formula & symmetry & case & functional & remark & result \\
\hline
D022 Al3V & I4/mmm, No. 139 & Re_V defect, 1 of 9 replaced & r2SCAN meta-GGA & - & lattice parameter a 3.750 Å; c-axis length 8.209 Å; mean dopant–neighbour distance over the 12 closest atoms 2.752 Å; ΔV/V (per-atom volumes) -0.092 % \\
Ti2Zr4HfN7 & R3m, No. 160 & - & r2SCAN meta-GGA & - & lattice parameter a 3.175 Å; c-axis length 54.26 Å \\
CuPd3Ba8 & R-3m, No. 166 & - & r2SCAN meta-GGA & - & lattice parameter a 9.266 Å; c-axis length 22.77 Å \\
Ta3ZnC2 & P63/mmc & B substituting for C, 1 in 16 & r2SCAN meta-GGA & - & lattice parameter a 3.150 Å; c-axis length 18.54 Å; mean dopant–neighbour distance over the 6 closest atoms 2.220 Å; ΔV/V (per-atom volumes) 0.365 % \\
Mg3ZnO4 & P-43m & Ga substituting for Zn, 1 in 4 & r2SCAN meta-GGA & - & lattice parameter a 4.571 Å; mean dopant–neighbour distance over the 4 closest atoms 1.904 Å; ΔV/V (per-atom volumes) 1.044 % \\
CoNaF3 & Cmcm, No. 63 & - & HSE06 hybrid DFT & - & lattice parameter a 3.058 Å; unit cell dimension b 10.21 Å; c-axis length 7.450 Å; mass density 3.966 g/cm3; ⟨dNN⟩ 2.097 Å; smallest interatomic separation 2.026 Å \\
TaOI2 & - & isolated sheet & r2SCAN meta-GGA & - & lattice parameter a 3.873 Å; unit cell dimension b 7.491 Å; thickness excluding van der Waals radii 4.626 Å \\
AlCuSSe & I212121, No. 24 & Zn_Al defect, Zn doping level: 12.5% & r2SCAN meta-GGA & - & lattice parameter a 5.413 Å; unit cell dimension b 5.437 Å; c-axis length 10.85 Å; mean dopant–neighbour distance over the 4 closest atoms 2.378 Å; ΔV/V (per-atom volumes) 0.200 % \\
CaY3Ni8 & Cm & Fe substituting for Ni (site 3 of 4), 1 in 24 & r2SCAN meta-GGA & - & lattice parameter a 8.678 Å; unit cell dimension b 5.068 Å; c-axis length 8.776 Å; mean dopant–neighbour distance over the 6 closest atoms 2.489 Å; ΔV/V (per-atom volumes) 0.743 % \\
ordered Ge1.5Si3.5C & P3m1, No. 156 & In_Ge defect (next to 1 Ge and 3 Si), 1 of 12 replaced & r2SCAN meta-GGA & - & lattice parameter a 3.634 Å; c-axis length 18.36 Å; mean dopant–neighbour distance over the 4 closest atoms 2.477 Å; ΔV/V (per-atom volumes) 0.923 % \\
wolframite-type MoNiO4 & P2/c, No. 13 & Ca_Mo defect, 1 of 4 replaced & r2SCAN meta-GGA & not the ground state & lattice parameter a 4.509 Å; unit cell dimension b 5.451 Å; c-axis length 5.108 Å; mean dopant–neighbour distance over the 6 closest atoms 2.265 Å; ΔV/V (per-atom volumes) -0.416 % \\
ordered Sn0.5Si0.5O2 & Cmmm, No. 65 & Ge_Sn defect, 1 of 4 replaced & HSE06 hybrid DFT & - & lattice parameter a 6.188 Å; unit cell dimension b 6.352 Å; c-axis length 2.893 Å; mean dopant–neighbour distance over the 6 closest atoms 1.908 Å; ΔV/V (per-atom volumes) -3.225 % \\